Simulation summary

At the optB88-vdW//r²SCAN+rVV10 level, the reaction Ru(EtCp)2 → Ru(EtCp)* + EtCp* (Ru(EtCp)2 = bis(ethylcyclopentadienyl)ruthenium) at a full inhibitor layer of butylsilane (bound by SiH3(nBu) → SiC4H11* + ½ H2; 6.1 per nm²), less one molecule per cell, on bare Cu(111) (1.48 nm² cell) (remark: not checked against measurements; a surface atom is drawn up, over an unknown barrier; from a constrained structure, not a true saddle; its electronic state is in doubt) shows a transition-state energy (relative to the separated reactants) of 4.00 eV and an activation barrier (from the adsorbed state) of 5.13 eV.
At the rev-vdW-DF2//r²SCAN+rVV10 level, the reaction MoCl5 → MoCl4* + Cl* at a full inhibitor layer of 1-octanethiol (bound by OctSH → C8H17S* + ½ H2; 6.1 per nm²) on clean W(110) (simulation cell cross-section 1.48 nm²) (remark: not checked against measurements; the top may be a constrained point on the way into the layer) shows a transition-state energy (relative to the separated reactants) of 4.55 eV and a shift of the transition-state energy by the inhibitor (inhibited less uninhibited surface, each at its best site) of 10.69 eV.